First-principles data

Task: estimate the MACE-MPA-0+D3(BJ) (machine-learned potential) result for Mo3S4Se2 in #8.
Answer: lowest optical phonon at the zone centre (negative if imaginary) 109.9 cm⁻¹

Q: What does DFT-PBE give for PtNiGeSi in #26?
A: The lowest optical phonon at the zone centre (negative if imaginary) is 61.55 cm⁻¹.

Task: estimate the PET-OMat-S (machine-learned potential) result for Fe2PtNi9 intermetallic in #164.
Answer: lowest optical phonon at the zone centre (negative if imaginary) 98.68 cm⁻¹

Q: What does PET-MAD-S 1.6 (machine-learned potential) give for the yttrium scandium aluminum nitride YSc2AlN4 in #160?
A: The lowest optical phonon at the zone centre (negative if imaginary) is 127.6 cm⁻¹.

Q: What does PET-OMat-S (machine-learned potential) give for Cs2ZrPAs in #71 (remark: doubtful: it relaxed to a cell whose proportions differ from the given one's by over 8%)?
A: The lowest optical phonon at the zone centre (negative if imaginary) is 59.94 cm⁻¹.

Task: estimate the MACE-MPA-0 (machine-learned potential) result for MgSiO3 in C2/m.
Answer: lowest optical phonon at the zone centre (negative if imaginary) 142.6 cm⁻¹

Task: estimate the PET-MAD-S 1.6 (machine-learned potential) result for ordered Ta0.5Nb0.5Ru in #123.
Answer: lowest optical phonon at the zone centre (negative if imaginary) 90.00 cm⁻¹

Q: What does DFT-PBEsol give for Cs2NF in Imm2?
A: The lowest optical phonon at the zone centre (negative if imaginary) is -140.1 cm⁻¹.

Task: estimate the PET-OMat-S (machine-learned potential) result for Fe3Ni2 intermetallic in #12.
Answer: lowest optical phonon at the zone centre (negative if imaginary) 59.46 cm⁻¹

Task: estimate the PBE+D3(BJ) result for Cu2STe in P4mm.
Answer: lowest optical phonon at the zone centre (negative if imaginary) 107.2 cm⁻¹

Q: What does DFT-PBE give for LaSeBr in #62?
A: The lowest optical phonon at the zone centre (negative if imaginary) is 26.77 cm⁻¹.

Q: What does PET-OMAD-S (machine-learned potential) give for YScInN3 in P3m1?
A: The lowest optical phonon at the zone centre (negative if imaginary) is 106.5 cm⁻¹.

Task: estimate the PET-OMat-S (machine-learned potential) result for InGaSbBi in R3m.
Answer: lowest optical phonon at the zone centre (negative if imaginary) 23.98 cm⁻¹

Task: estimate the PET-OMAD-S (machine-learned potential) result for SnGe2SeTe2 in #156.
Answer: lowest optical phonon at the zone centre (negative if imaginary) 60.18 cm⁻¹

Q: What does rigid-ion Morse (force field) give for Al4GeO8 in #12?
A: The lowest optical phonon at the zone centre (negative if imaginary) is 175.7 cm⁻¹.

Task: estimate the MACE-MPA-0 (machine-learned potential) result for ordered Sc0.5In0.5N in #166.
Answer: lowest optical phonon at the zone centre (negative if imaginary) 93.11 cm⁻¹